crystal; space group; method; magnetic moment [μ_B/atom]; measured
Bi3O2S3; I4/mmm; HSEsol; 0.00; -
Ba3FeRu2O9; P63/mmc; r2SCAN; 0.00; -
AlTc2; #139; r2SCAN; 0.00; -
Mn2O4Ti; #74; r²SCAN+U; 0.00; Mn2O4Ti (β, Fd-3m): saturation moment per atom 0.071 μB
CaO3Te; #4; r2SCAN; 0.00; -
tetragonal BFe2; -; r2SCAN; 1.55; saturation moment per atom 1.27 μB (extrapolated to 0 K)
CuSi2Zr; #129; r2SCAN; 0.00; -
MnNi4; #87; r2SCAN; 1.30; Ni0.8Mn0.2 (alloy): saturation moment per atom 0.43 μB (96 K, at elevated temperature, not extrapolated to 0 K, magnetization)
Sn6Te5; #12; r²SCAN+rVV10; 0.00; -
La4O12Ti3; #148; HSEsol; 0.00; -
Te5Y2; #63; HSE06; 0.00; -
CaO3Pb; #62; PBE0; 0.00; -
BaTe2; #140; r2SCAN; 0.00; -
ZnPo; F-43m; r²SCAN+rVV10; 0.00; -
C2Na2Pt; #164; r²SCAN+rVV10; 0.00; -
AlMnPt; #194; r2SCAN; 1.34; -